GGA-PBEsol predicts that Sn2Si2SbPAs2 in C2 has an atomic volume of 23.8 Å3/atom.
PET-OMat-S (machine-learned potential) predicts that Ta7Co6 in R-3m has a formation energy of -0.26 eV per atom.
mBEEF gives SiN2 in Pa-3 (-2.4% [001] uniaxial strain) (remark: doubtful) a direction-averaged hole mass mh (harmonic mean) of 0.720 m0.
HSE predicts that Cr4Zn2CS in P-3m1 (remark: not the ground state; doubtful: the cell isn't fully relaxed) has a theoretical bandgap of 0.00 eV.
optB86b-vdW predicts that ZrOs2Sn in Fm-3m has a formation energy of -0.27 eV per atom.
GGA-PBEsol gives In4AlP4Sb in Imm2 (at a pressure of 2 GPa) (remark: doubtful) a direction-averaged hole mass mh (harmonic mean) of 0.140 m0.
GGA-PBEsol predicts that SrCaRh2In8 in Pmm2 has a density of states N(E) averaged over approximately EF ± 0.4 eV of 0.283 states/eV per atom.
evGW@r²SCAN predicts that SnGeSSe in Pm (+1.5% shear strain between [100] and [001]) has a theoretical bandgap of 0.64 eV.
vdW-DF3-opt1 gives Ti2SiC MAX phase an atomic volume of 12.7 Å3/atom.
OFR2 predicts that cupric sulfide in C2/m has a theoretical bandgap of 0.00 eV.
MACE-MPA-0 (machine-learned potential) gives Mn2PtNi9 in P4/mmm a bulk modulus K of 194 GPa.
HSE06+D3 predicts that ZrSn2S2Se4 in Cm has a lattice parameter a of 14.35 Å, a unit cell dimension b of 3.741 Å, a lattice parameter c of 8.978 Å, a density ρ of 5.080 g/cm³, an average nearest-neighbor distance ⟨dNN⟩ of 2.616 Å and a β angle of the conventional unit cell of 106.0 °.
N12 predicts that LaIr2Zn2 in I4/mmm has a density of states N(E) averaged over approximately EF ± 0.2 eV of 0.517 states/eV per atom, a Voigt–Reuss–Hill shear modulus of 26.48 GPa, a VRH-averaged elastic modulus E of 74.27 GPa, a single-crystal elastic constant C11 of 174.0 GPa, a single-crystal elastic constant C12 of 79.12 GPa and a single-crystal elastic constant C13 of 117.0 GPa.
HSE gives BiAs3Se6 in P21/m (-0.75% biaxial strain in the (001) plane) an atomic volume of 27.0 Å3/atom.
r²SCAN predicts that Y3GaSe2 in Immm (at a pressure of 1.5 GPa) has a density of states N(E) averaged over approximately EF ± 0.2 eV of 0.200 states/eV per atom.
DFT-LDA gives CrC in Fm-3m (remark: doubtful) an atomic volume of 8.1 Å3/atom.
MACE-MPA-0 (machine-learned potential) gives V3W5 in Im-3m a polycrystalline longitudinal elastic wave velocity vl of 5.493 km/s, a polycrystalline shear wave velocity of 2.572 km/s and a Debye temperature from elastic constants of 348.4 K.
r²SCAN gives MgCdZn2O4 in Cmmm an atomic volume of 10.5 Å3/atom.
DFT-LDA gives Y4N2STeSe in P-1 (ordering with P-1 symmetry, 60% of pairs unlike) (remark: doubtful: it includes the strain energy of another functional's geometry) a relative energy vs. Cm ordering of 6.039 meV atom⁻¹.
DFT-LDA predicts that fcc argon (remark: doubtful) has a direction-averaged hole mass mh (harmonic mean) of 1.709 m0.
SevenNet-0 (machine-learned potential) gives MnCo3 in R-3m an atomic volume of 10.5 Å3/atom.
r²SCAN predicts that TiCo3B2 in P6/mmm has a formation energy of -0.39 eV per atom.
PBEsol+DMFT predicts that HfMgTi2Bi2 in I4mm has a largest paramagnetic-state d-shell local moment at long times of 0.350 μB, a maximum equal-time d-shell moment of 1.718 μB and a quasiparticle mass renormalization of 1.261.
HSE gives La2NiCu in Amm2 a density of states N(E) averaged over approximately EF ± 0.2 eV of 0.729 states/eV per atom and a mean magnitude of the group velocity on the Fermi surface of 4.168 10⁵ m/s.